Computed values

At the r²SCAN level, diffusion of interstitial Mn in baddeleyite (zirconium(IV) oxide) (path: the lowest for long-range travel along one line, charge +3) (remark: a rival form or path lies close; the supercell may bias an open shell's anisotropy; not checked against measurements) shows a slope of migration energy vs. tensile biaxial strain in the (001) plane of 14 meV/% and a slope of the hopping barrier versus tensile strain for uniaxial loading along [100] of 47 meV/%.
According to HSE, diffusion of interstitial Mn in c-diindium trioxide (path: the lowest for long-range travel, charge +3) (remark: depends on the cell's size; a rival form or path lies close; the supercell may bias an open shell's anisotropy; not checked against measurements) has a lowest slope of migration energy vs. tensile biaxial strain in the (001) plane among hop orientations of -65 meV/%, a strain derivative of the migration barrier for biaxial strain in the (001) plane (tensile positive), maximum over orientations of -48 meV/%, a smallest signed change in migration barrier per unit tensile strain over all orientations, uniaxial stress along [110] of -40 meV/% and a highest change in migration barrier per unit tensile strain over all orientations, uniaxial stress along [110] of 7 meV/%.
According to r²SCAN, diffusion of interstitial C in magnesium monoxide (path: the lowest for long-range travel, charge 0) (remark: the supercell may bias an open shell's anisotropy; not checked against measurements) has a lowest slope of migration energy vs. tensile biaxial strain in the (001) plane among hop orientations of -175 meV/%, a strain derivative of the migration barrier for biaxial strain in the (001) plane (tensile positive), maximum over orientations of 69 meV/%, a smallest signed change in migration barrier per unit tensile strain over all orientations, uniaxial stress along [110] of -130 meV/% and a highest change in migration barrier per unit tensile strain over all orientations, uniaxial stress along [110] of 33 meV/%.
At the r²SCAN level, diffusion of interstitial Fe in indium gallium zinc oxide (P2/m) (with its cations ordered, path: the lowest for long-range travel along one line, charge +3) (remark: the supercell may bias an open shell's anisotropy; not checked against measurements) shows a slope of migration energy vs. tensile biaxial strain in the (001) plane of -40 meV/% and a slope of the hopping barrier versus tensile strain for uniaxial loading along [100] of -46 meV/%.
At the r²SCAN level, diffusion of interstitial Ni in aluminium nitride (path: the lowest for long-range travel within one plane, charge +2) (remark: the supercell may bias an open shell's anisotropy; not checked against measurements) shows a slope of migration energy vs. tensile biaxial strain in the (001) plane of 78 meV/%, a smallest signed change in migration barrier per unit tensile strain over all orientations, uniaxial stress along [100] of 25 meV/% and a highest change in migration barrier per unit tensile strain over all orientations, uniaxial stress along [100] of 29 meV/%.
At the GGA-PBEsol level, diffusion of interstitial Cr in ferroelectric orthorhombic hafnium(IV) oxide (path: the lowest for long-range travel along one line, charge +3) (remark: the supercell may bias an open shell's anisotropy; not checked against measurements) shows a slope of migration energy vs. tensile biaxial strain in the (001) plane of 83 meV/% and a slope of the hopping barrier versus tensile strain for uniaxial loading along [100] of 60 meV/%.
At the GGA-PBEsol level, diffusion of interstitial Cu in rutile tin(IV) oxide (path: the lowest for long-range travel along one line, charge +2) (remark: the supercell may bias an open shell's anisotropy; not checked against measurements) shows a slope of migration energy vs. tensile biaxial strain in the (001) plane of -16 meV/% and a slope of the hopping barrier versus tensile strain for uniaxial loading along [100] of -3 meV/%.
According to HSE, diffusion of interstitial Zr in 4H-carborundum (path: the lowest for long-range travel within one plane, charge 0) (remark: a change of spin could lower the barrier; the supercell may bias an open shell's anisotropy; not checked against measurements) has a slope of migration energy vs. tensile biaxial strain in the (001) plane of -94 meV/%, a smallest signed change in migration barrier per unit tensile strain over all orientations, uniaxial stress along [100] of -72 meV/% and a highest change in migration barrier per unit tensile strain over all orientations, uniaxial stress along [100] of -20 meV/%.
At the HSE level, diffusion of interstitial Ag in α-aluminum(III) oxide (path: the lowest for long-range travel, charge +2) (remark: a rival form or path lies close; the supercell may bias an open shell's anisotropy; not checked against measurements) shows a slope of migration energy vs. tensile biaxial strain in the (001) plane of 9 meV/%, a smallest signed change in migration barrier per unit tensile strain over all orientations, uniaxial stress along [100] of -27 meV/% and a highest change in migration barrier per unit tensile strain over all orientations, uniaxial stress along [100] of 63 meV/%.
At the GGA-PBEsol level, diffusion of interstitial Cr in zinc monoxide (path: the lowest for long-range travel within one plane, charge +3) (remark: the supercell may bias an open shell's anisotropy; not checked against measurements) shows a slope of migration energy vs. tensile biaxial strain in the (001) plane of -27 meV/%, a smallest signed change in migration barrier per unit tensile strain over all orientations, uniaxial stress along [100] of -37 meV/% and a highest change in migration barrier per unit tensile strain over all orientations, uniaxial stress along [100] of 19 meV/%.
At the GGA-PBEsol level, diffusion of interstitial Mn in β-trisilicon tetranitride (P63/m) (path: the lowest for long-range travel along one line, charge 0) (remark: the supercell may bias an open shell's anisotropy; not checked against measurements) shows a slope of migration energy vs. tensile biaxial strain in the (001) plane of -56 meV/%, a smallest signed change in migration barrier per unit tensile strain over all orientations, uniaxial stress along [100] of -33 meV/% and a highest change in migration barrier per unit tensile strain over all orientations, uniaxial stress along [100] of 4 meV/%.